Simulation summary

Ir2InGa2 (Pcca) | r2SCAN meta-GGA | ΔEf: -0.4 eV/atom
LaSiC6 (Pmmn) | r2SCAN+D4 | theoretical density: 4.06 g/cm³ | E_hull (compound itself excluded from the hull): 32 meV/atom | N(EF): 0.23 per eV per atom
Be13C5N2 (Pnnm), neutral N vacancy, N-rich | r2SCAN meta-GGA | ΔEf: 5.4 eV
YSc2 (P6/mmm) | r2SCAN meta-GGA | magnetic moment per atom: 0.0 Bohr magnetons per atom
Li2Nd2Ge3 (Cmcm), (011) surface | r2SCAN meta-GGA | electron work function: 3.2 eV
Ba2CuRuO6 (P63/mmc) | r2SCAN meta-GGA | largest local moment: 1.28 μ_B | spontaneous magnetization: 0.00 T
Ba2SrBeO4(001) slab (P21/c) | band alignment in G0W0 (on r2SCAN's bands) (remark: about 1.4 eV more on a face of like energy) | ionisation energy of the most stable surface (G₀W₀): 3.42 eV | EA (G0W0): -1.46 eV
BaSc12Al6N9 (P-31m) | r2SCAN meta-GGA | modulus of rigidity: 43 GPa | tensile modulus: 108 GPa
Zr2NiSi4SbTe (I4mm) | r2SCAN meta-GGA | ΔEf: -0.6 eV/atom
Na3TaO4 (I-43m) | r2SCAN meta-GGA | magnetic moment per atom: 0.0 Bohr magnetons per atom
CaIrSn2 (Cmcm) | rev-vdW-DF2 | average volume per atom: 22 Å^3/atom
YPu2 (P6/mmm) | r2SCAN meta-GGA | largest local moment: 5.46 μ_B | spontaneous magnetization: 0.00 T | absolute DOS spin polarization at EF: 0.00 % | ferromagnetic stabilization energy relative to the lowest competing magnetic order: -95.8 meV per magnetic atom